Calculated properties

Ga_{Mo} in 2H-molybdenum(IV) selenide was studied in r2SCAN+rVV10 with HSE06 band edges (remark: this method missed its lab check), where its most positive thermodynamically stable charge state equals 0.00 e.
cod adsorbed on Rh(111) (cod: 1,5-cyclooctadiene) was studied in r2SCAN+rVV10//rev-vdW-DF2 (remark: the same calculation in rev-vdW-DF2 missed its lab check on binding energies; the slab's lower magnetic state isn't used), where its ΔG of adsorption at 200 °C and a pressure of 10 Pa, harmonic adsorbate model equals -1.21 eV, its ΔG of adsorption at 300 °C and a pressure of 10 Pa, harmonic adsorbate model equals -0.91 eV and its ΔG of adsorption at 400 °C and a pressure of 10 Pa, harmonic adsorbate model equals -0.61 eV.
atomic H adsorbed on fluorinated rutile GeO2(110), with 5.6 terminal F and 5.6 bridging F per nm² (coverage 0.93 per nm²) was studied in r2SCAN+rVV10 (remark: a self-trapped state could be lower; the gap nearly closes, so it's sensitive to the cell and method), where its closest bonding distance of adsorbate H to surface F equals 1.03 Å.
Within r2SCAN+rVV10, the band of the skeletal bend at Mo bonded to five C and N (mixed with the skeletal bend at C bonded to Mo and O; 2 modes per cell) at the reacting site after the step Mo(CO)6 → Mo(CO)5* + CO on β-Si₃N₄(0001) with 6.0 NH₂/nm² and 6.0 NH/nm² (lateral cell size 1.5 nm²) (remark: such values missed their lab check in r2SCAN+rVV10; the product may have lower forms) is found to have a position of the band's lowest-lying mode in the harmonic approximation of 620 cm^-1 and a highest harmonic frequency in the band of 647 cm^-1.